First-principles data

Ca5Pt3 (space group I4/mcm, no. 140) (r2SCAN lattice parameters and atomic positions) was studied in r2SCAN + Boltzmann transport with a constant mean free path (remark: this method missed its lab check; the bands' parts of the mean Hall coefficient nearly cancel, so unequal scattering could change even its sign), where its weak-field ordinary Hall coefficient at 295 K with the magnetic field along the a axis equals 0.564 ×10⁻¹⁰ m³/C, its ordinary weak-field Hall coefficient at 295 K with the field along the c axis (negative for electron-like carriers) equals 0.651 ×10⁻¹⁰ m³/C and its direction-averaged ordinary low-field Hall coefficient RH at 295 K (negative for electrons) equals 0.593 ×10⁻¹⁰ m³/C.

MoSn2 (space group P6222, no. 180) (r2SCAN lattice parameters and atomic positions) was studied in r2SCAN + Boltzmann transport with a constant mean free path (remark: this method missed its lab check; so anisotropic that a polycrystal's value can lie far from the mean), where its weak-field ordinary Hall coefficient at 295 K with the magnetic field along the a axis equals 12.7 ×10⁻¹⁰ m³/C, its ordinary weak-field Hall coefficient at 295 K with the field along the c axis (negative for electron-like carriers) equals -9.96 ×10⁻¹⁰ m³/C and its direction-averaged ordinary low-field Hall coefficient RH at 295 K (negative for electrons) equals 5.12 ×10⁻¹⁰ m³/C.

TaPt3 (space group Pmmn, no. 59) (after r2SCAN structural relaxation, unit cell with a < c < b) was studied in PBEsol + Boltzmann transport with a constant relaxation time (remark: the same calculation in r2SCAN missed its lab check on Hall coefficients for a constant mean free path; so anisotropic that a polycrystal's value can lie far from the mean), where its weak-field ordinary Hall coefficient at 295 K with the magnetic field along the a axis equals 7.71 ×10⁻¹⁰ m³/C, its normal Hall coefficient at 295 K (low field along b, negative for n-type conduction) equals 4.17 ×10⁻¹⁰ m³/C, its ordinary weak-field Hall coefficient at 295 K with the field along the c axis (negative for electron-like carriers) equals 2.68 ×10⁻¹⁰ m³/C and its direction-averaged ordinary low-field Hall coefficient RH at 295 K (negative for electrons) equals 4.86 ×10⁻¹⁰ m³/C.

SrHg (space group Pm-3m, no. 221) was studied in PBEsol + Boltzmann transport with electron-phonon scattering (remark: the same calculation in r2SCAN missed its lab check on Hall coefficients for a constant mean free path), where its ordinary RH (295 K, B → 0) equals 0.303 ×10⁻¹⁰ m³/C and its μ_Hall (T = 295 K, e-ph scattering only) equals 1.7 cm²/Vs.

Within r2SCAN with spin–orbit coupling + Boltzmann transport with a constant mean free path, Ca2Cu2Ga (space group Immm) (r2SCAN structure, axes a < b < c) (remark: the same calculation in r2SCAN missed its lab check; the mean Hall coefficient's sign depends on the scattering that is assumed; so anisotropic that a polycrystal's value can lie far from the mean) is found to have a weak-field ordinary Hall coefficient at 295 K with the magnetic field along the a axis of -2.84 ×10⁻¹⁰ m³/C, a normal Hall coefficient at 295 K (low field along b, negative for n-type conduction) of 2.98 ×10⁻¹⁰ m³/C, an ordinary weak-field Hall coefficient at 295 K with the field along the c axis (negative for electron-like carriers) of 3.44 ×10⁻¹⁰ m³/C and a direction-averaged ordinary low-field Hall coefficient RH at 295 K (negative for electrons) of 1.19 ×10⁻¹⁰ m³/C.

W2CoB2 (space group Immm, no. 71) (relaxed using the r2SCAN functional, a the shortest axis and c the longest) was studied in PBEsol + Boltzmann transport with a constant mean free path (remark: the same calculation in r2SCAN missed its lab check; the mean Hall coefficient's sign depends on the scattering that is assumed), where its weak-field ordinary Hall coefficient at 295 K with the magnetic field along the a axis equals 0.617 ×10⁻¹⁰ m³/C, its normal Hall coefficient at 295 K (low field along b, negative for n-type conduction) equals -0.525 ×10⁻¹⁰ m³/C, its ordinary weak-field Hall coefficient at 295 K with the field along the c axis (negative for electron-like carriers) equals 1.93 ×10⁻¹⁰ m³/C and its direction-averaged ordinary low-field Hall coefficient RH at 295 K (negative for electrons) equals 0.673 ×10⁻¹⁰ m³/C.

Within PBEsol + Boltzmann transport with a constant relaxation time, RbAu3Ga2 (space group Pnma, no. 62) (r2SCAN-relaxed structure, b < c < a) (remark: the same calculation in r2SCAN missed its lab check on Hall coefficients for a constant mean free path; so anisotropic that a polycrystal's value can lie far from the mean) is found to have a weak-field ordinary Hall coefficient at 295 K with the magnetic field along the a axis of -1.31 ×10⁻¹⁰ m³/C, a normal Hall coefficient at 295 K (low field along b, negative for n-type conduction) of 22.9 ×10⁻¹⁰ m³/C, an ordinary weak-field Hall coefficient at 295 K with the field along the c axis (negative for electron-like carriers) of 3.75 ×10⁻¹⁰ m³/C and a direction-averaged ordinary low-field Hall coefficient RH at 295 K (negative for electrons) of 8.45 ×10⁻¹⁰ m³/C.

TiS (space group P-6m2, no. 187) (r2SCAN lattice parameters and atomic positions) was studied in PBEsol + Boltzmann transport with a constant relaxation time (remark: the same calculation in r2SCAN missed its lab check on Hall coefficients for a constant mean free path; a component's sign depends on the scattering that is assumed), where its weak-field ordinary Hall coefficient at 295 K with the magnetic field along the a axis equals 127 ×10⁻¹⁰ m³/C, its ordinary weak-field Hall coefficient at 295 K with the field along the c axis (negative for electron-like carriers) equals 64.6 ×10⁻¹⁰ m³/C and its direction-averaged ordinary low-field Hall coefficient RH at 295 K (negative for electrons) equals 106 ×10⁻¹⁰ m³/C.